Simulation summary

r2SCAN+rVV10 predicts that Ca2InSbTe4 (Cmmm, orthorhombic) has a net spin moment of 0.00 μB per atom.
hybrid DFT (HSE06) gives Ba2LaN2Cl (P-3m1, trigonal) a calculated minimum direct band gap of 1.61 eV.
DFT-PBEsol predicts that TaPd2 (Immm, orthorhombic) has a bulk resistivity at room temperature of 13.6 μΩ·cm.
DFT-PBEsol gives NaW2O6 (I4/mmm, tetragonal) a volume of 12.5 Å³ per atom.
DFT (r2SCAN) gives Ti3PtBe3Si2 (P-62m, hexagonal) a maximum local moment m_max of 0.24 Bohr magnetons, a magnetization of 0.09 T, an absolute spin polarisation at the Fermi level of 6 % and a lowest energy among non-FM spin configurations, referenced to FM of 7 meV per magnetic atom.
DFT (r2SCAN) predicts that LiP (P21/c, monoclinic) has an elastic shear modulus of 29 GPa and a Young's modulus E of 70 GPa.
perturbation theory (r2SCAN) gives BaAlGeH (P3m1) (temperature: 300, bands: hse06, carriers: holes, doping: 19) an ε∞ (AMSET input) of 12.4.
r2SCAN+rVV10 predicts that CsNa2AsS4 (I-42m) has a net spin moment of 0.00 μB per atom.
derived from perturbation theory for the dielectric response (r2SCAN) predicts that PbS (Pnma, orthorhombic) has a birefringence in the layer plane of 0.119.
rev-vdW-DF2 gives Na5H3O (Cm, monoclinic) a volume of 16.9 Å³ per atom.
DFT-PBE predicts that YCBr (C2/m, monoclinic) has a net spin moment of 0.00 μB per atom.
DFT (r2SCAN) gives α-TiNI a photon-energy span of the hyperbolic band of 0.00 eV, a metric chroma (C*) of 3, a CIELAB L* of 65, a colour coordinate a* of 2, a CIELAB b* of -3 and a solar absorptance of a flat surface of 68 %.
derived from G₀W₀@r2SCAN predicts that Rb2NiCl6 (Fm-3m, cubic) (start: r²SCAN) has a calculated abs(Eg(G0W0) − 2.3 eV) of 0.26 eV.
Boltzmann equation in r2SCAN predicts that ZrO2 (Pca21, orthorhombic) (temperature: 300) has a κl,avg at T = 300 K (r²SCAN) of 9 W/m·K. Measurements on ZrO2 (phase not stated) find a thermal conductivity of 2 W/(m K) (273 to 1473 K).
Pollmann-Büttner model on r2SCAN+rVV10, with the ions' screening predicts that antifluorite Na2Te has a direct exciton binding energy including phonon screening of 0.0983 eV and an exciton radius for the direct transition with phonon screening of 12.5 angstrom.
r2SCAN+rVV10 predicts that K2BiCuCl6 (R3, rhombohedral) has a net spin moment of 0.00 μB per atom.